{"formula": "V3CaO6", "sg": "P4_2/nmc", "xc": "r2SCAN", "formation energy per atom [eV/atom]": -2.80}
{"formula": "NaCa2IO6", "sg": "P21/c", "xc": "r2SCAN+rVV10", "formation energy per atom [eV/atom]": -2.08}
{"formula": "CaNi2Si3", "sg": "I4/mmm", "xc": "r2SCAN", "formation energy per atom [eV/atom]": -0.51}
{"formula": "Nd4Mg3Os2", "sg": "P2/m", "xc": "r2SCAN", "formation energy per atom [eV/atom]": -0.09}
{"formula": "Cu2HgSnTeS3", "sg": "Cm", "xc": "r2SCAN", "formation energy per atom [eV/atom]": -0.31}
{"formula": "Cd7Sm2", "sg": "P-3m1", "xc": "r2SCAN", "formation energy per atom [eV/atom]": -0.28}
{"formula": "Hf7N8", "sg": "P-1", "xc": "r2SCAN", "formation energy per atom [eV/atom]": -1.91}
{"formula": "Sn8ZnPb7Te16", "sg": "Cm", "xc": "HSEsol", "formation energy per atom [eV/atom]": -0.34}